First-principles data

At the DFT-r2SCAN level, a neutral Sn vacancy (site 3 of 3) in Sn5Cu6Au in P-6m2, no. 187 (36 atoms per supercell) shows an average outward displacement of the defect's nearest neighbors of -0.373 Å and a largest displacement of a host atom of 0.801 Å.
At the DFT-r2SCAN level, a neutral Ni vacancy (5-fold site) in Ni2TiHfSi8 in P1, no. 1 (36 atoms per supercell) shows an average outward displacement of the defect's nearest neighbors of -0.119 Å and a largest displacement of a host atom of 0.165 Å.
At the DFT-r2SCAN level, a neutral In vacancy in AuAg5In2 in Pbam (32-atom cell) shows an average outward displacement of the defect's nearest neighbors of -0.060 Å and a largest displacement of a host atom of 0.115 Å.
At the DFT-PBEsol level, a neutral O vacancy (site 2 of 3) in CuSr2B2O6 in P21/c, no. 14 (44 atoms per supercell) shows an average outward displacement of the defect's nearest neighbors of -0.144 Å and a largest displacement of a host atom of 0.608 Å.